DFT results

YTiN [P4/nmm] / PBEsol / volume per atom 15.7 Å3/atom
Ca₄SeSF₄ [C2/m, no. 12] / r2SCAN / volume per atom 17.8 Å3/atom